First-principles data

| formula | case | functional | remark | passivation reaction energy (negative if exothermic) exchanging atoms with orthorhombic S8 and N2 molecules (Fermi level at mid-gap of GaN) [eV] |
|---|---|---|---|---|
| an N dangling bond (backed by three Ga) with S in place of the N near the interface of Si3N4 on the polar faces of GaN | 1.1 Å into the GaN from interface 2, the N face, (000-1), of GaN against Si3N4 | HISS | one site in one model; not checked against measurements | -1.97 |